Calculations on tetragonal MgSn₃O₄ [I4mm, tetragonal] with LDA yield an average high-frequency dielectric constant of 6.920 and a n_avg (long-wavelength limit, mean over directions) of 2.631.
Calculations on As substituting for Ge (site 4 of 5) in Ge5Si9 [R3m] (1 in 15) with PET-OMat-S (machine-learned potential) yield a substitution energy E_sub of 0.2 eV.
With r²SCAN, we obtain for the (110) surface of zinc-blende GaBi [F-43m] (9.0 Å film) a conduction band minimum below the vacuum level of 3.9 eV.
With GGA-PBEsol, we obtain for lanthanum on the barium site (LaBa) in frankdicksonite (BaF₂) (site fraction 1/8) a substitution energy E_sub of 1.3 eV.
With GGA-PBE, we obtain for zinc on the aluminum site (ZnAl) in chalcopyrite Ga₀.₅Al₀.₅N (site fraction 1/8) a cell length a of 4.470 Å, a c-axis length of 9.050 Å, an average bond length at the dopant site (4 nearest neighbors) of 2.022 Å and a relative change in volume per atom of 0.961 %.
Calculations on the neutral lithium vacancy (VLi) in cubic LiSrTiH₆ [F-43m, cubic] (supercell size: 36 atoms, reference: pure elements) with revPBE (remark: doubtful: it includes the strain energy of another functional's geometry) yield a defect formation energy of 1.9 eV.
Calculations on silver on the nickel site (AgNi) (next to 4 Fe, 4 Mn and 4 Ni) in orthorhombic Mn₂Fe₃Ni₇ [Fmmm, orthorhombic] (4.76% Ag doping) with GGA-PBEsol yield a density of states N(E) averaged over approximately EF ± 0.4 eV of 1.070 states/eV per atom, a spin polarization near EF of -10.31 %, a net spin magnetisation per cell of 53.33 Bohr magnetons and a largest local spin magnetic moment μ_spin of 2.834 Bohr magnetons.
Calculations on monoclinic Cu2GeS3 [Cc] with MACE-MPA-0+D3(BJ) (machine-learned potential) yield a volume of 18 A^3/atom.
With GGA-PBE, we obtain for the neutral potassium vacancy (VK) in tetragonal K₂TaNbO₆ [P4/mmm, tetragonal] (calculated in a cell of 30 atoms) (remark: doubtful) a net spin magnetisation per cell of 0.369 Bohr magnetons and a largest local spin magnetic moment μ_spin of 0.024 Bohr magnetons.
Calculations on zinc-blende Si₀.₅Ge₀.₅ with GGA-PBE yield a volume of 22 A^3/atom.
Calculations on trigonal ScYAlN₃ [P3m1, trigonal] with PET-OMAD-S (machine-learned potential) yield a volume of 11 A^3/atom.
Calculations on rhombohedral ordered PbS₀.₈Te₀.₂(11-20) [R-3m, rhombohedral] (8.6 Å thick film) with HSE03 yield a calculated lowest direct bandgap of 1.746 eV.